DFT results

single Hf atom adsorbed on Cu(110) by r2SCAN+rVV10 (remark: this method missed its lab check on metal adatoms; one such structure, met by chance) → E_ads relative to the isolated atom, incorporated or surface-restructured configuration -6.148 eV
single Pt adatom at an A step (with a square microfacet) of Al(111) by r2SCAN+rVV10 (remark: this method missed its lab check on metal adatoms; one such structure, met by chance) → E_ads relative to the isolated atom, incorporated or surface-restructured configuration -7.981 eV